Cu2HgSiS4 (Pc) was studied in N12, where its energy of formation equals -0.36 eV per atom. Within rVV10+SOC, MoVS2Se2 (P-6m2) is found to have a net moment of 0.14 μB per atom. Ga2AlP3 (P3m1) (+2% biaxial strain in the (0001) plane) was studied in GGA-PBEsol, where its calculated band gap equals 1.34 eV. arsenopyrite-type FeAsTe (uniaxial strain ε = -1% along [010]) was studied in GGA-PBEsol, where its lowest optical phonon at the zone centre (negative if imaginary) equals 99.54 cm⁻¹. Within WC, PoO2 (Fm-3m) (+2% equibiaxial strain in (001)) is found to have a calculated band gap of 1.32 eV. HfFe4Pd (F-43m) ([110]–[001] shear strain: +6.75%) was studied in HSE06, where its density of states within about 0.2 eV of the Fermi level equals 0.494 states/eV per atom, its spin polarisation near the Fermi level equals -23.79 %, its largest spin moment on one atom equals 3.111 μB, its energy relative to the unstrained cell equals 16.64 meV/atom and its shear stress equals 5.315 GPa. Within GGA-PBEsol, Zn4PbGeO8 (F-43m) is found to have a bulk modulus of 161 GPa. Within SevenNet-0 (machine-learned potential), BaNi2Sn2O7 (I4/mmm) (remark: not the ground state) is found to have a bulk modulus of 152 GPa.